DFT results

formula & case & functional & remark & initial-state ΔBE(O 1s) vs. the O mean in the defect-free film [eV] & initial-state contribution to the O 1s binding energy shift, referenced to the same atom with no defect present [eV] \\
\hline
amorphous InGaZnO$_4$ cooled from the melt at 3 K/ps & O atom (bonded to 2 Ga and 1 Zn; 2.75 Å from the defect) at an O vacancy holding two H (charge +2; as one H on metal and a hydroxyl; the missing O was bonded to 1 In, 1 Ga and 2 Zn; nearest metals Ga at 1.9 Å, Zn at 2.1 Å, Zn at 2.5 Å, In at 2.6 Å and Ga at 3.5 Å) & DFT (r2SCAN) & not checked against measurements; a learned potential made the glass; includes a lasting rearrangement of the glass; without the cell's charged background, about 0.2 eV higher per unit of positive charge; with the core hole its sign may differ & -0.21 & -0.07 \\